Simulation summary

- Ba2NiCu3Si2 [P3m1]: DFT (r2SCAN) heat of formation -0.33 eV atom⁻¹
- YIr₂B₂ [No. 70]: DFT (r2SCAN) heat of formation -0.84 eV atom⁻¹
- MgTiAuZn [No. 216]: DFT (r2SCAN) heat of formation -0.34 eV atom⁻¹
- Na₂CdSnBr₆ [No. 146]: r2SCAN+rVV10 heat of formation -1.25 eV atom⁻¹
- CaAg2O4 [Pbcm]: DFT (r2SCAN) heat of formation -1.07 eV atom⁻¹
- Ti2V3Mo4 [P-3m1]: DFT (r2SCAN) heat of formation -0.08 eV atom⁻¹
- Y6CuBi2 [P-62m]: r2SCAN+rVV10 heat of formation -0.59 eV atom⁻¹
- ZnGaAlSe₄ [No. 82]: DFT (r2SCAN) heat of formation -0.88 eV atom⁻¹
- ZrNiRh₂ [No. 123]: DFT (r2SCAN) heat of formation -0.65 eV atom⁻¹
- LaZn₂As₂ [No. 164]: DFT (r2SCAN) heat of formation -0.81 eV atom⁻¹
- Cs₃Pu₂Br₅Cl₂ [No. 139]: r2SCAN+rVV10 heat of formation -2.00 eV atom⁻¹
- Fr₂Gd₄Cu₄S₉ [No. 12]: DFT (r2SCAN) heat of formation -1.59 eV atom⁻¹
- AgCuPtO₄ [No. 74]: r2SCAN+U heat of formation -0.60 eV atom⁻¹
- ordered Hf₀.₅Ti₀.₅Rh₃ [No. 123]: DFT (r2SCAN) heat of formation -0.72 eV atom⁻¹
- LaMg₂CrN₄ [No. 31]: DFT (r2SCAN) heat of formation -1.02 eV atom⁻¹
- C₁₃H₂₂O [No. 2]: r2SCAN+rVV10 heat of formation -0.14 eV atom⁻¹
- NiPdTe₂ [No. 2]: DFT (r2SCAN) heat of formation -0.19 eV atom⁻¹
- AgTe₂Se₃ [No. 139]: r2SCAN+rVV10 heat of formation -0.01 eV atom⁻¹
- SrScMgPt2 [I-4m2]: DFT (r2SCAN) heat of formation -0.98 eV atom⁻¹
- BaTe₆ [No. 11]: r2SCAN+rVV10 heat of formation -0.51 eV atom⁻¹
- LiVO₂F₂ [No. 11]: DFT (r2SCAN) heat of formation -2.83 eV atom⁻¹
- WCrSi₂ [No. 99]: DFT (r2SCAN) heat of formation -0.17 eV atom⁻¹
- Pd₈AlGe₂ [No. 71]: DFT (r2SCAN) heat of formation -0.52 eV atom⁻¹
- YPdSn [Pnma]: DFT (r2SCAN) heat of formation -0.99 eV atom⁻¹